{"formula": "FeSb2", "sg": "Pnnm", "xc": "GGA-PBE", "remark": "doubtful", "density of states within about 0.2 eV of the Fermi level [states/eV per atom]": 0.403}
{"formula": "orthorhombic SiGe(001)", "sg": "Pmma, No. 51", "case": "11.0 Å film, hydrogen-capped", "xc": "MS2", "electron affinity [eV]": 3.57}
{"formula": "rhombohedral In2Ga2AlAs5(11-20)", "sg": "R3m, No. 160", "case": "8.4 Å film", "xc": "PET-OMAD-S (machine-learned potential)", "surface energy [J/m²]": 0.56}
{"formula": "alpha-cristobalite silicon(IV) oxide(001)", "sg": "P4_12_12, No. 92", "case": "8.9 Å film", "xc": "RPBE", "electron affinity [eV]": 4.43, "measured": "SiO2 (amorphous): electron affinity = 0.9 eV (300 K, approximate)"}